Computed values

| Compound | Space group | System | Method | r_min(F–Pb), charge state q = -1 [Å] |
|---|---|---|---|---|
| galena (PbS) | Fm-3m | interstitial F | HSE06 | 2.49 |